Calculated properties

[HSE06] β-silicon nitride (P6_3/m, #176), O at an interstitial site next to C incorporated on the N sublattice (O_{i}–C_{N}), charge 0, spin 1/2, on the N site with 3 Si at a mean 1.74 Å, about Cs symmetry, nucleus: N with 3 Si at 1.72 to 1.75 Å, 2.61 Å from the atom with the most spin, mean of 2 alike: isotropic ¹⁴N hyperfine coupling a = -0.82 MHz, axial ¹⁴N hyperfine coupling b (A∥ = a + 2b) = 0.43 MHz, quadrupole coupling eQVzz/h of ¹⁴N = -2.54 MHz, field-gradient asymmetry η = 0.18, net spin on the atom (in its Voronoi cell) = 0.005 electrons, net p spin on the atom (in its PAW sphere) = 0.004 electrons